formula, symmetry, case, functional, D(E) averaged from about 0.4 eV below to about 0.4 eV above E_F [states/eV per atom]
GeSi3W2, "Amm2, orthorhombic", "neutral Ge vacancy defect, 36-atom host supercell", r2SCAN, 0.290
Mg6AgIn, P4/mmm, "Au substituting for Mg (next to 4 In and 8 Mg), 1 in 24", PBE, 0.392
NbSe4W, "P-6m2, hexagonal", "neutral Se vacancy defect (next to 3 Nb), 24-atom host supercell", rev-vdW-DF2, 0.276
AgAs2NiSr, "I-4m2, tetragonal", "P substituting for As, 10% P-doped, under +2% (001) epitaxial strain", r2SCAN, 0.382
CGe3Si4, "P-43m, cubic", "P substituting for Ge, 1 of 24 replaced", GFN1-xTB (tight binding), 0.132
GaInSe2, "P4/mmm, tetragonal", "neutral Se vacancy defect (next to 2 Ga and 4 In), 32-atom host supercell", r2SCAN, 0.304
C2Nb4PS, "P-6m2, hexagonal", "neutral S vacancy defect, 32-atom supercell at +2.4% (0001) epitaxial strain", PBE, 0.404
N2SiTi, "R-3m, rhombohedral", "W substituting for Ti, 1 of 7 replaced", PBEsol, 0.251